First-principles data

B2 RuTi by DFT (r2SCAN) -> total EPC strength λ 0.130, electronic mean free path at T = 300 K 37.02 nm
Pd3Mg in Pm-3m, cubic, constrained to the LaPd3 lattice by DFT-PBEsol -> total EPC strength λ 0.380, electronic mean free path at T = 300 K 8.527 nm
B2 MgSc in Pm-3m, cubic by DFT-PBEsol -> total EPC strength λ 0.335, electronic mean free path at T = 300 K 4.219 nm
PdCu in Pm-3m, cubic, constrained to the BePd lattice by DFT-PBEsol -> total EPC strength λ 0.101, electronic mean free path at T = 300 K 33.33 nm
C15 V2Ta in Fd-3m, cubic by DFT (r2SCAN) (remark: doubtful) -> total EPC strength λ 1.170, electronic mean free path at T = 300 K 1.420 nm
rocksalt ZrN by DFT (r2SCAN) -> total EPC strength λ 0.838, electronic mean free path at T = 300 K 4.778 nm; vs measured: electron–phonon coupling constant 0.67
Al3Sc in Pm-3m, cubic, constrained to the ScPt3 lattice by DFT (r2SCAN) -> total EPC strength λ 0.168, electronic mean free path at T = 300 K 29.14 nm
hcp Hf in P63/mmc, +4.5% shear strain between [0001] and [11-20] by DFT-PBEsol -> total EPC strength λ 0.471, electronic mean free path at T = 300 K 4.382 nm; vs measured: unstrained Hf (P63/mmc): electron–phonon coupling constant 0.34 (by McMillan's formula)